orthorhombic ZrSnO4 (Pmma, orthorhombic); DFT (PBEsol); electron effective mass m* 0.94 m_e
α-molybdenum(IV) telluride, 2D sheet, 1 ML; rVV10; electron effective mass m* 0.58 m_e
HgGeSe2 (Pmn21); DFT (PBEsol) (remark: doubtful: the k-points may have missed a band edge, or a crossing of bands); electron effective mass m* 0.18 m_e
tetragonal Pb4SnS4Se (I4mm, tetragonal); DFT (PBEsol); electron effective mass m* 0.34 m_e
monoclinic SnGeBi4Te8 (C2/m, monoclinic), 2D sheet, 2 ML; rev-vdW-DF2; electron effective mass m* 0.10 m_e
orthorhombic MgCd2ZnO4 (Amm2, orthorhombic); DFT (PBEsol); electron effective mass m* 0.14 m_e
tetragonal Ba4HfZrSn2O12 (I4/mmm, tetragonal); optB88-vdW; electron effective mass m* 0.30 m_e
orthorhombic Mg14SiGeN12 (I222, orthorhombic); DFT (PBE); electron effective mass m* 0.20 m_e
monoclinic Mg2GeSiN4 (Pc, monoclinic); DFT (PBEsol); electron effective mass m* 0.30 m_e
orthorhombic plumbous oxide (PbO) (Pmn21, orthorhombic), 2D sheet, 4 ML; DFT-LDA (remark: doubtful); electron effective mass m* 0.26 m_e
monoclinic SnSiO4 (C2, monoclinic); PBE+D3; electron effective mass m* 0.65 m_e
Sb2Se3 (Pnma), sheet, 2 layers; DFT-LDA (remark: doubtful); electron effective mass m* 0.19 m_e
monoclinic SnSSe (Cm, monoclinic); vdW-DF (remark: doubtful); electron effective mass m* 0.33 m_e
monoclinic In3P2As (Pm, monoclinic); DFT (PBE) (remark: doubtful: the gap is so narrow that the bands may be inverted); electron effective mass m* 0.02 m_e
Al4AsSb3 (Cm); DFT (PBEsol) (remark: doubtful); electron effective mass m* 0.11 m_e
orthorhombic SnSi2Ge3 (Imm2, orthorhombic); DFT (PBE) (remark: doubtful: the gap is so narrow that the bands may be inverted); electron effective mass m* 0.26 m_e
monoclinic PbCdHgZn3Se6 (Cm, monoclinic); rev-vdW-DF2; electron effective mass m* 0.29 m_e
2H-lead diiodide, 2D sheet, 2 ML; PBE+D3(BJ); electron effective mass m* 0.26 m_e
tetragonal Na4MgTe2BrCl (I4mm, tetragonal); DFT (PBE); electron effective mass m* 0.32 m_e
rhombohedral Ga4AlIn3O12 (R3, rhombohedral); DFT (PBEsol); electron effective mass m* 0.19 m_e
tetragonal Pb4Hf2TiSnO12 (I4mm, tetragonal); DFT-LDA; electron effective mass m* 0.31 m_e
trigonal ScGe2SbS5 (P3m1, trigonal), 2D sheet, 1 ML; rev-vdW-DF2; electron effective mass m* 1.19 m_e
monoclinic SnSi3O8 (C2/m, monoclinic); mBJ; electron effective mass m* 0.40 m_e
monoclinic Cd5HgS3Te3 (Pm, monoclinic); revPBE+D3(BJ); electron effective mass m* 0.07 m_e
triclinic Sb3As5O12 (P1, triclinic); PBE+D3; electron effective mass m* 1.01 m_e
Ge2SnSiO8 (P-1); AM05; electron effective mass m* 0.24 m_e
BN (P-6m2), sheet, 5 layers; r2SCAN meta-GGA; electron effective mass m* 0.51 m_e
rhombohedral In3AlO6 (R3, rhombohedral); vdW-DF-cx; electron effective mass m* 0.20 m_e
Hg2Zn3S4Se (R3m); r2SCAN meta-GGA; electron effective mass m* 0.11 m_e
monoclinic Ge2Bi2Te5 (Cm, monoclinic); DFT (PBEsol) (remark: doubtful: the gap is so narrow that the bands may be inverted); electron effective mass m* 0.15 m_e
monoclinic Cs9K3In2As6 (Pm, monoclinic); DFT (PBE); electron effective mass m* 0.17 m_e
monoclinic Ba4SnPbO8 (P2/m, monoclinic); DFT (PBE); electron effective mass m* 0.50 m_e